First-principles data

Within r²SCAN+rVV10 with HSE06 band edges, P4/mmm TiAl(001) on P63mc InN(10-10) (remark: this method failed a lab check: a barrier's change between two metals on one substrate) is found to have an n-type SBH of -0.82 eV and a p-type SBH of 1.50 eV.
a SrAg5(0001) contact to Ag2ZnSnS4(103) was studied in r²SCAN+rVV10 with HSE06 band edges (remark: this method failed a lab check: a barrier's change between two metals on one substrate), where its n-type SBH equals 0.24 eV and its p-type SBH equals 1.09 eV.